Crystal; Symmetry; Functional; Remark; Heat of formation [eV atom⁻¹]
cubic AlGa3P4; P-43m, No. 215; LDA; doubtful: it includes the strain energy of another functional's geometry; -0.45